According to r2SCAN, the (11$\bar{2}$0) surface of trigonal GaAlNAs (P3m1) (7.0 Å film) has a VBM depth below vacuum of 5.09 eV. At the PET-MAD-S 1.6 (machine-learned potential) level, a neutral H interstitial in rhombohedral ordered Hf$_{0.2}$Ti$_{0.8}$N (R$\bar{3}$m) (40-atom cell, from the pure elements) shows an E$_f$ of 1.74 eV. At the LDA level, Si replacing In (site 1 of 3) in monoclinic In$_3$GaAlSb$_5$ (Cm) (1 in 9) shows a computed ε(lowest unoccupied) − ε(highest occupied) of 0.000 eV. At the HSEsol level, MoSe3 (P4/ncc) (remark: doubtful: the step to a band edge, which was taken from another method's bands, may not hold here) shows a computed E$_g$ of 0.66 eV. At the PBE+D3(BJ) level, the (110) surface of LiZn (Pm-3m) (8.6 Å film) (remark: doubtful: it includes the strain energy of another functional's geometry) shows a γ$_{surf}$ of 1.05 J m-2. At the r2SCAN level, Ta replacing Zr (site 1 of 2) in monoclinic HfZr$_2$TiSi$_4$ (Pm) (25% Ta) shows a N(E) within ~0.4 eV of E$_F$ of 0.328 states/eV per atom. According to PBEsol, monoclinic Ga$_3$Al$_2$P$_3$As$_2$ (Cm) has a Voigt–Reuss–Hill shear modulus of 46.32 GPa, an E$_{VRH}$ of 116.4 GPa, a Poisson's ratio (Hill) of 0.256 and an estimated Vickers hardness (empirical correlation) of 6.994 GPa. According to LDA, the (11$\bar{2}$0) surface of CuPt-ordered In$_{0.5}$Ga$_{0.5}$Sb (R3m) (6.7 Å film) (remark: doubtful: it includes the strain energy of another functional's geometry) has a γ$_{surf}$ of 0.57 J m-2. At the PBE+D3(BJ) level, Lu replacing Hf in 1T-HfSe$_2$ (1 in 9) shows a unit-cell edge length a of 3.738 Å, a lattice constant c of 6.032 Å, an average distance from the dopant site to its 6 nearest neighbors of 2.754 Å and a volumetric strain based on volume per atom of 0.118 %. According to SevenNet-0+D3(BJ) (machine-learned potential), a two-dimensional (2D) nanosheet of rhombohedral Sb$_2$Se$_2$Te (R3m) (1 layer) has a cleaving energy of 0.41 J m-2. According to r2SCAN+rVV10, a two-dimensional (2D) nanosheet of rhombohedral WSTe (R3m) (3 layers) (remark: doubtful) has an electron work function of 3.02 eV. At the PBE+D3(BJ) level, the (11$\bar{2}$0) surface of rhombohedral AlBiO$_3$ (R$\bar{3}$) (5.0 Å film) shows an electron affinity of 3.30 eV. At the PET-OMat-S (machine-learned potential) level, the (110) surface of WNi4 (I4/m) (4.0 Å film) shows a γ$_{surf}$ of 2.56 J m-2. At the SevenNet-l3i5 (machine-learned potential) level, monoclinic Au$_2$Ag$_3$Pd$_3$In$_2$ (Pm) shows a B$_0$ of 102 GPa. At the PBE+D3(BJ) level, a two-dimensional (2D) nanosheet of orthorhombic Sb$_2$Se$_3$ (Pnma) (3 layers) shows an electron affinity of 4.22 eV. Experimentally, Sb2Se3 (Pnma) has an electron affinity of 4.15 eV. According to r2SCAN, Mg replacing Al in rhombohedral LuGa$_2$AlO$_6$ (R3) (1 in 4) has a computed largest eigenvalue gap in the neighborhood of the Fermi level of 4.134 eV and a computed ε(lowest unoccupied) − ε(highest occupied) of 0.000 eV. At the LDA level, a neutral As vacancy (next to 3 Al and 1 Ga) in CuPt-ordered Ga$_{0.5}$Al$_{0.5}$As (28-atom cell) (remark: doubtful) shows a total spin moment per cell of 0.468 Bohr magnetons and a largest local spin magnetic moment μ$_{spin}$ of 0.108 Bohr magnetons. According to r2SCAN, Bi replacing Te (next to 3 Cd and 1 Mn) in orthorhombic Cd$_3$MnTe$_4$ (Pmm2) (1 in 16) has a computed largest eigenvalue gap in the neighborhood of the Fermi level of 0.875 eV and a computed ε(lowest unoccupied) − ε(highest occupied) of 0.000 eV. According to r2SCAN, O replacing N (site 4 of 4) in tetragonal Ta$_3$W$_3$N$_4$ (P4mm) (25% O) has a N(E) within ~0.4 eV of E$_F$ of 0.317 states/eV per atom. According to PBE0@PBE, the (100) surface of monoclinic GeSiN$_2$O (P2$_1$) (14.4 Å film) has a computed E$_g$ of 5.18 eV. According to r2SCAN+rVV10, monoclinic CuCrBr$_4$ (P2/m) has a N(E) within ~0.2 eV of E$_F$ of 0.534 states/eV per atom, a spin polarisation near the Fermi level of 98.91 % and a largest local spin magnetic moment μ$_{spin}$ of 3.008 Bohr magnetons. According to optB88-vdW, monoclinic HfGeZrTiO$_8$ (Pm) (remark: doubtful: it includes the strain energy of another functional's geometry) has a ΔH$_f$ of -3.16 eV/atom. According to LDA, the (001) surface of orthorhombic Ta$_3$Ge$_4$Si$_2$ (C222) (20.0 Å film) has a N(E) within ~0.2 eV of E$_F$ of 0.557 states/eV per atom. At the r2SCAN level, Ga2SbBi (R3m) (remark: doubtful) shows a N(E) within ~0.2 eV of E$_F$ of 0.019 states/eV per atom.